Computed values

PBE run on YScMgZn in F-43m finished: mass per unit volume = 4.06 g/cm³, energy above the lowest-energy combination of other phases = 66 meV/atom, atomisation energy per atom = 2.91 eV per atom, density of states at the Fermi level = 1.13 per eV per atom
r2SCAN+U run on ZnVSiO4 in Imma finished: mass per unit volume = 5.02 g/cm³
r2SCAN+rVV10 run on Ta3C3SeCl in R-3m finished: mass per unit volume = 9.46 g/cm³, energy above the lowest-energy combination of other phases = 384 meV/atom, atomisation energy per atom = 6.99 eV per atom, density of states at the Fermi level = 0.07 per eV per atom
r2SCAN+U run on Li2CrF4 in P4/mcc finished: mass per unit volume = 2.37 g/cm³
r2SCAN run on BaCaFe4O8 in P-31m finished: mass per unit volume = 4.54 g/cm³, energy above the lowest-energy combination of other phases = -41 meV/atom, atomisation energy per atom = 5.45 eV per atom
PBE run on CsTl4Cl5 in Cmcm finished: mass per unit volume = 5.24 g/cm³, energy above the lowest-energy combination of other phases = 22 meV/atom, atomisation energy per atom = 2.81 eV per atom
PBE run on KBiF6 in P4_2/mcm finished: mass per unit volume = 3.91 g/cm³, energy above the lowest-energy combination of other phases = -187 meV/atom, atomisation energy per atom = 3.50 eV per atom
PBE run on Ta3ReB4 in Pmm2 finished: mass per unit volume = 14.56 g/cm³, energy above the lowest-energy combination of other phases = 70 meV/atom, atomisation energy per atom = 7.80 eV per atom, density of states at the Fermi level = 0.36 per eV per atom
r2SCAN+rVV10 run on Cs2SeO3 in P-3m1 finished: mass per unit volume = 4.48 g/cm³, atomisation energy per atom = 3.77 eV per atom
r2SCAN run on LiIr2B in P6_3/mmc finished: mass per unit volume = 13.67 g/cm³, energy above the lowest-energy combination of other phases = 201 meV/atom, atomisation energy per atom = 5.73 eV per atom, density of states at the Fermi level = 0.27 per eV per atom
PBE run on BeB4 in Cmc2_1 finished: mass per unit volume = 2.60 g/cm³, atomisation energy per atom = 5.50 eV per atom, density of states at the Fermi level = 0.10 per eV per atom; vs measured: BeB4 (tetragonal): density = 2.57 g/cm³ (300 K, pycnometric)
r2SCAN+D3 run on CaGd2Te2S2 in R-3m finished: mass per unit volume = 5.67 g/cm³, energy above the lowest-energy combination of other phases = -1 meV/atom